Within MACE-MPA-0 (machine-learned potential), SnCsP [R3m] (remark: without LO-TO splitting) is found to have a highest Γ-point phonon frequency of 260 cm-1.

Within r2SCAN, In₂ZnTi [P4/mmm] (remark: doubtful: differences from other cells or methods may come from unequal k-meshes, smearings or other settings) is found to have a lowest Γ-point phonon frequency excluding acoustic modes (imaginary reported as negative) of 98.28 cm-1.

Within SOGGA, Sn₂AgCu₂ [P3̄m1] (remark: doubtful) is found to have a density of states within about 0.2 eV of the Fermi energy of 0.382 states/eV per atom.

Within GFN1-xTB (tight binding), B₄AsP₃ [P4̄3m] is found to have a volume per atom of 12.3 A^3/atom.

Within PBEsol, Ga₂In₂S₅Se [C2] ([100] axis strained uniaxially by -1.5%) (remark: without LO-TO splitting) is found to have a highest Γ-point phonon frequency of 347 cm-1.

V₆GeSn [Pm3̄] was studied in PBEsol (remark: without LO-TO splitting), where its highest Γ-point phonon frequency equals 278 cm-1.

SnSi₃ [P6̄m2] (+1% uniaxial deformation along [0001], cell otherwise fixed) was studied in r2SCAN+rVV10, where its density of states within about 0.2 eV of the Fermi energy equals 0.100 states/eV per atom.

Within TM, In₂CuZr [P4/mmm] is found to have a volume per atom of 18.9 A^3/atom.

SnScLa₂N [P4/mmm] was studied in SCAN (remark: doubtful: it includes the strain energy of another functional's geometry), where its formation enthalpy equals -1.16 eV atom⁻¹.

GaInTeS₅ [P1] was studied in r2SCAN, where its calculated band-gap energy equals 2.19 eV.

InPdCoSc [F4̄3m] was studied in r2SCAN+rVV10, where its total magnetic moment per atom equals 0.29 μ_B/atom.

TaAgCo2 [P4/mmm] was studied in r2SCAN, where its volume per atom equals 13.8 A^3/atom.

ZnIr₂Zr [P4/mmm] (biaxially strained by +1.5% in the (110) plane, cell otherwise fixed) was studied in PBEsol (remark: without LO-TO splitting), where its highest Γ-point phonon frequency equals 215 cm-1.

BiAgLiAsO₆ [R3] was studied in SCAN (remark: doubtful: it includes the strain energy of another functional's geometry), where its energy relative to the composition-weighted average of Ag₂BiAsO₆ and Li₂BiAsO₆ in their C2 forms equals 17.03 meV atom⁻¹.

Experimentally, unstrained MgSe (zincblende, F-43m) has a band gap of 4.0 eV. Within ωB97X, wurtzite MgSe ([11̄00] axis strained uniaxially by +1.5%) is found to have a calculated band-gap energy of 7.97 eV.

Within MACE-MPA-0 (machine-learned potential), Sn₆Ga₂Mn [P6̄2m] (remark: not the ground state) is found to have a volume per atom of 23.9 A^3/atom.